DFT results

According to r2SCAN meta-GGA, ScZrAl2 [Cmmm] has a mean Bader charge on scandium atoms of 1.24 e, a mean Bader charge on zirconium atoms of 0.75 e and a mean Bader charge on aluminum atoms of -0.99 e. At the r2SCAN+rVV10 level, Y4Sb2AsTe [P2/m] shows a mean Bader charge on yttrium atoms of 1.74 e, a mean Bader charge on antimony atoms of -1.79 e, a mean Bader charge on arsenic atoms of -1.91 e and a mean Bader charge on tellurium atoms of -1.47 e.